DFT results

[r2SCAN meta-GGA] Mn2Fe3Al (Cmmm, orthorhombic): total magnetic moment per atom = 0.0 μB/atom
[r2SCAN meta-GGA] Li2SrSiS4(100) surface (I-42m, tetragonal): VBM depth below vacuum = 6.6 eV
[r2SCAN+rVV10] CdGaSbS (R3m, rhombohedral): enthalpy of formation = -0.5 eV per atom
[r2SCAN meta-GGA] Fe3NiSi (R3m), (11-20) surface: work function φ = 4.8 eV
[r2SCAN+rVV10] RbTbO2 (R-3m, rhombohedral): density = 6.71 g cm⁻³, ΔE vs. competing phases = -128 meV atom⁻¹
[r2SCAN+DMFT on the frontier bands at 600 K, paramagnetic] KV4O8 (I4/m, tetragonal), bands: r2scan, kelvin: 600: paramagnetic DMFT energy gap in a low-energy model of the frontier bands = 0.0 eV, single-axis long-lived local moment of the paramagnetic phase with the frontier bands treated in DMFT = 1.1 Bohr magnetons
[r2SCAN meta-GGA] Nb2Se2S (P21/m): enthalpy of formation = -1.1 eV per atom
[r2SCAN meta-GGA] Cr2IrAl2B2 (Cmmm): B_0 = 246 GPa
[r2SCAN meta-GGA] GdNi4Si (Cmmm): elastic shear modulus = 75 GPa, tensile modulus = 196 GPa
[r2SCAN meta-GGA] ZrTi3 (P63/mmc), (21-31) surface: surface formation energy = 2.1 J m⁻²
[r2SCAN meta-GGA] Zr5AgBi3 (P63/mcm): total magnetic moment per atom = 0.0 μB/atom
[DFT (PBEsol)] TiV5(120) surface (P-1, triclinic): work function φ = 4.6 eV